At the r2SCAN+rVV10 level, HfO2:(La,Nb) in the polar Pca2₁ phase, on 6.25% and 6.25% of cation sites respectively ((001) film at +2% biaxial strain, one quasi-random Hf28La2Nb2O64 cell, uniform polarization reversal with oxygen crossing the cation planes, through Pbcm) shows a volume per cation site (at the transition state) of 33.64 Å³ and a calculated band gap (at the transition state) of 3.3 eV. According to optB88-vdW on rev-vdW-DF2 geometries, an ordered monolayer of the thiol C12H26S (R-SH → RS* + ½ H2, R = dodecyl) on bare CoSi2(111), ending in a Si-Co-Si trilayer (5.47 molecules per nm², 2 per cell) (remark: this kind of calculation missed its lab check; such changes were mostly too negative; noisy by about 0.05 eV) has a change in work function on coating of -2.35 eV. According to harmonic transition-state theory on rev-vdW-DF2, the reaction Al(CH3)3* → Al(CH3)2* + CH3* on Al/Co-terminated CoAl(110) precovered with 6.6 CH3 per nm² (0.91 nm² cell) (remark: this method missed its lab check on clean surfaces' barriers; the layer rearranges into a higher form than its reference, and a lower one may exist; only an estimate, as no saddle converged; DFT didn't follow the whole path) has a log10 of the forward rate constant in s⁻¹ (200 °C) of -8.5, a log10 of the forward rate constant in s⁻¹ (300 °C) of -5.3, a log10 of the forward rate constant in s⁻¹ (400 °C) of -3.1 and a log10 of the reaction probability per collision from the gas (300 °C, if the layer doesn't block it) of -17.8. At the transition-state theory on r2SCAN+rVV10 level, the reaction Te-O + NH3 → Te-NH2 + H-O of one molecule with one Te-O bond in amorphous TeO2 (at one 1.99 Å bond picked as typical, with the attacked Te bonded to 4 O, and the leaving O to 2 Te at an angle of 126° to the bond) (remark: not checked against measurements; a learned potential made the glass; a higher saddle may lie on the way; no tunnelling or back reaction) shows a log10 of the prefactor in s⁻¹ (including the zero-point term, 900 °C) of 13.0. At the rev-vdW-DF2 level, gaseous Zr(C7H7)(C5H4Me) (C7H7 has SMILES C1=CC=C[CH-]C=C1) (from the crystal with space group P21/c, 4 formula units per primitive cell) shows a lowest harmonic wavenumber of 5 cm-1. At the HSE level, In on Ga's site next to Zn on Ga's site in β-Ga2O3 [C2/m] (charge 0, spin 1/2, on the Ga site with 4 O at a mean 1.84 Å and the Ga site with 6 O at a mean 2.00 Å, about Cs symmetry, nucleus: Ga with 6 O at 1.88 to 2.10 Å, 4.35 Å from the atom with the most spin, mean of 2 alike) (remark: the sign means little, as η is near 1) shows a quadrupole coupling eQVzz/h of ⁶⁹Ga of -17.4 MHz and a field-gradient asymmetry η of 0.95. According to r2SCAN on HSE06 geometries, the (N_i + Si_Al) complex in wurtzite AlN [P6_3mc, #186] (charge -1, spin 1/2, about C1 symmetry) (remark: this charge is never the stable one) has a net spin on all the Al atoms of 0.29 electrons, a net spin on all the N atoms of 0.40 electrons and a net spin on all the Si atoms of 0.32 electrons. According to r2SCAN molecular dynamics, the recoil ejection of AlCl from the surface of Cl-modified Al(110) (13.3 Cl nm⁻² added to the bare surface) (kick along the outward normal to the group fragment of 1 Al and 1 Cl as a whole with ligands that it shared with its neighbours, which has 6 Al-Al and 1 Cl-Al bonds to the surface and whose Al lies 5.69 Å below the highest atom, 0.90 nm² cell at 0 K, one trajectory after a recoil of 6.039 eV, the departing fragment being the kicked atoms with any ligands that hung on them, less any that have broken away) (remark: may be off, as the trajectory didn't conserve energy well) has a rise of the departing fragment (at 643.1 fs) of 6.52 Å, a rise of the departing fragment (at 767.77 fs) of 7.01 Å, a rise of the departing fragment (at 892.43 fs) of 7.50 Å, a rise of the departing fragment (at 1013.2 fs) of 8.82 Å, a rise of the departing fragment (at 1017.1 fs) of 8.85 Å and a rise of the departing fragment (at 1032.68 fs) of 9.01 Å. According to DD-r2SCAN, the (Si_Hf + C_O) complex in monoclinic HfO2 [P2_1/c, #14] (on the O site with 4 Hf neighbours at a mean 2.20 Å, net spin 0 μB at charge 0 and 1 μB at charge -1) (remark: it has rearranged away from the named sites; one charge is never the lowest (negative U); a lower electronic state was found; one vibration describes it poorly; the host also self-traps holes; such values missed their lab check) has an emission width at 0 K (hole capture at charge -1) of 0.49 eV. According to optB88-vdW//rev-vdW-DF2, the surface reaction H2O2* + Cl* ⟶ OOH* + HCl* on the Co(0001) slab (remark: the same calculation in rev-vdW-DF2 missed its lab check; only an estimate, as no saddle converged; a reactant or product has no intact minimum) has an activation barrier from the separately adsorbed reactants of 1.16 eV. At the binary-encounter-Bethe (BEB) theory on G0W0 levels//ωB97X-D3(BJ) level, gaseous LiCl (name: lithium chloride) (remark: this method missed its lab check) shows a peak total electron-impact ionization cross section of 6.48 Å². At the r²SCAN level, the N-terminated rock-salt TaN(111) / CsCl-type RuAl(110) junction (listed from the bottom up, matched at 12:8 surface cells, strained by up to 2.2%, each crystal's close-packed rows turned from the last one's by 8°) (remark: an idealized interface; a layer is distorted or partly rebuilt) shows an interlayer spacing (between the lower TaN and the upper RuAl) of 2.86 Å, a shortest N-Al distance (between the lower TaN and the upper RuAl) of 3.11 Å and a shortest N-Ru distance (between the lower TaN and the upper RuAl) of 3.33 Å. At the r2SCAN molecular dynamics level, one impact of a neutral 50 eV Ar atom on α-quartz SiO2(0001) with 9.7 geminal silanols per nm² after 6.3 OH per nm² were exchanged for Cl (incident along the normal, aimed at a point 0.1 Å from the highest Si atom, on a line that passes 1.97 Å from Cl 2.7 Å above the top and 1.32 Å from H 1.7 Å above the top, slab at 0 K, depths below the host's highest atom, negative above it) (remark: one trajectory, not a mean) shows a distance from the projectile to its nearest atom (at 26.5 fs) of 2.13 Å, a distance from the projectile to its nearest atom (at 30.9 fs) of 2.04 Å, a distance from the projectile to its nearest atom (at 39.8 fs) of 1.62 Å, a distance from the projectile to its nearest atom (at 87.7 fs) of 3.14 Å, a distance from the projectile to its nearest atom (at 209 fs) of 3.13 Å and a distance from the projectile to its nearest atom (at 331 fs) of 3.85 Å. According to HSE06 on r2SCAN geometries, an O atom (bonded to 3 In at 2.04 to 2.21 Å) in amorphous ternary oxide containing indium and gallium in a mole ratio of 3 to 1 (defect-free, quenched sample 8) (remark: such values missed their lab check; a learned potential made the glass) has a quadrupole coupling C_Q of ¹⁷O of 5.42 MHz. At the DD-r2SCAN level, the point defect Mn_Ti in anatase TiO2 (net spin 4 μB at charge -1 and 5 μB at charge -2) (remark: a lower electronic state was found; from an extrapolated curve; such values missed their lab check) shows a relaxation energy (charge -2, from the geometry of charge -1) of 1.24 eV and a Huang Rhys factor (charge -2, from the geometry of charge -1) of 30. At the optB88-vdW//rev-vdW-DF2 level, AlCl3/Rh(100) (remark: the same calculation in rev-vdW-DF2 missed its lab check on binding energies) shows a harmonic free energy of adsorption at 10 Pa (200 °C) of -1.15 eV, a harmonic free energy of adsorption at 10 Pa (300 °C) of -0.91 eV and a harmonic free energy of adsorption at 10 Pa (400 °C) of -0.66 eV.